Computed values

rhodium silicide [P2_13], 0.2 at% Rh above stoichiometry by RPBE + transition-state theory with r²SCAN vibrations (remark: the same calculation in r2SCAN missed its lab check on diffusion in compounds; a lower path may exist) → Arrhenius activation energy at 300 °C of the net-transport (not tracer) diffusivity of Si 0.70 eV, log10 of the net-transport (not tracer) diffusivity of Si in cm²/s at 100 °C -13.3, log10 of the net-transport (not tracer) diffusivity of Si in cm²/s at 300 °C -9.9, log10 of the net-transport (not tracer) diffusivity of Si in cm²/s at 400 °C -9.0
W5Si3 [I4/mcm], stoichiometric crystal by RPBE + transition-state theory with r²SCAN vibrations (remark: the same calculation in r2SCAN missed its lab check on diffusion in compounds; leaves out a mechanism that could be faster; a lower path may exist) → Arrhenius activation energy at 300 °C of the net-transport (not tracer) diffusivity of Si (in the basal plane) 6.03 eV, log10 of the net-transport (not tracer) diffusivity of Si in cm²/s at 100 °C (in the basal plane) -78.5, log10 of the net-transport (not tracer) diffusivity of Si in cm²/s at 300 °C (in the basal plane) -50.3, log10 of the net-transport (not tracer) diffusivity of Si in cm²/s at 400 °C (in the basal plane) -42.4